Calculated properties

Mg2CdSe3 (Cc) by PET-OMAD-S+D3(BJ) (machine-learned potential) => mean atomic volume 26 Å³/atom
Ca6AuAg (I4/mmm), neutral Ar interstitial, 32-atom cell by HSE06 hybrid DFT => DOS near EF (about ±0.4 eV) 0.695 states/eV per atom
alpha-Cr, (311) surface plane, 3.8-Å-thick slab by r2SCAN meta-GGA (remark: doubtful) => DOS near EF (about ±0.2 eV) 0.690 states/eV per atom, spin polarization around the Fermi energy -9.08 %, maximum local spin moment 3.621 μB
orthorhombic AgCu2PS4 (Pmn21) by mTASK => calculated largest Eg near the Fermi energy 2.250 eV, calculated HOMO-LUMO gap 2.250 eV
W7Co6 (R-3m) by DFT (PBEsol) => mean atomic volume 13 Å³/atom
cubic NaCaTlSn (F-43m) by PET-MAD-S 1.6 (machine-learned potential) => mean atomic volume 27 Å³/atom
trigonal YCuS2 (P3m1), (11-20) surface plane, 5.8-Å-thick slab by MS1 (remark: doubtful: it includes the strain energy of another functional's geometry) => surface energy 0.7 J/m2
monoclinic Mg3Cd2Zn2O7 (Cm), silver-for-zinc substitution (site 1 of 2), substitution level 1/6 by r2SCAN meta-GGA => total spin magnetic moment of the cell 1 μB, maximum local spin moment 0.337 μB
Co4Ni (I4/m), (110) surface, 11.6 Å film by DFT (PBEsol) => magnetization M 1.5 Bohr magnetons per atom
hexagonal MgYAu2 (P63/mmc), (10-10) surface plane, 8.0-Å-thick slab by PET-MAD-S 1.6 (machine-learned potential) => surface energy 1.4 J/m2
K2Bi8Se13 (P-1) by DFT-LDA => calculated largest Eg near the Fermi energy 0.665 eV, calculated HOMO-LUMO gap 0.665 eV; vs observed: K2Bi8Se13 (β, P21/m): optical gap 0.54 eV (approximate value, optical)
MgHg2Te3 (Cmc21) by DFT (PBEsol) => average electron effective mass 0.04 m_0
Ga4TeS3 (P3m1), neutral Te-on-S antisite (site 1 of 3), 32-atom cell, from the pure elements by BEEF-vdW (remark: doubtful: it includes the strain energy of another functional's geometry) => E_f 1.1 eV
orthorhombic SrAg2GeS4 (Pmn21) by r2SCAN+rVV10 (remark: doubtful: it relaxed to a cell whose proportions differ from the given one's by over 8%) => mean atomic volume 23 Å³/atom
monoclinic TaW3S7Se (Cm) by SG4 => DOS near EF (about ±0.4 eV) 0.270 states/eV per atom
monoclinic VSCl (C2/m), atomically thin sheet, 2-layer by DFT-LDA => DOS near EF (about ±0.2 eV) 0.923 states/eV per atom, spin polarization around the Fermi energy 15.97 %, maximum local spin moment 1.481 μB
tetragonal HfNi9Si2 (P4/mmm), neutral nickel vacancy (site 2 of 4), 48-atom supercell by r2SCAN meta-GGA => DOS near EF (about ±0.4 eV) 0.545 states/eV per atom
La5Sn3O (P63/mcm), P substituting for O, 1 in 4 by HSE06 hybrid DFT (remark: doubtful: it includes the strain energy of another functional's geometry) => ΔE_sub 2.1 eV
triclinic Rb6Zn3PTe5 (P-1), long dopant–dopant distance by DFT-LDA => total spin magnetic moment of the cell 2 μB, maximum local spin moment 0.748 μB
monoclinic ordered Cd0.875Zn0.125Se0.125Te0.875 (Cm), antimony-for-tellurium substitution (site 3 of 7), substitution level 1/21 by r2SCAN+D3(BJ) (remark: doubtful: the moment doesn't fit the electron count, so bands are partly filled on this k-mesh) => total spin magnetic moment of the cell 0.556 μB, maximum local spin moment 0.126 μB
tetragonal CrFeNi14 (P4/mmm), gold-for-nickel substitution (site 1 of 5), substitution level 1/28 by vdW-DF2 => DOS near EF (about ±0.4 eV) 1.460 states/eV per atom, spin polarization around the Fermi energy -21.78 %, total spin magnetic moment of the cell 19.86 μB, maximum local spin moment 2.740 μB
tetragonal CuGaSnSe4 (I-4), mercury-for-gallium substitution, substitution level 1/5 by r2SCAN meta-GGA => a-axis lattice constant 5.633 angstrom, c-axis lattice parameter 11.24 angstrom, average nearest-neighbor distance at the 4-coordinate dopant site 2.657 angstrom, relative change in volume per atom 1.242 %
hexagonal Co6ZrSi4 (P-6m2), neutral interstitial hydrogen atom, 33-atom supercell by DFT-LDA => DOS near EF (about ±0.4 eV) 0.639 states/eV per atom
trigonal ordered PtS0.6SeTe0.4 (P3m1), arsenic-for-sulfur substitution (site 3 of 3), substitution level 1/9 by rVV10 => ΔE_sub 0.3 eV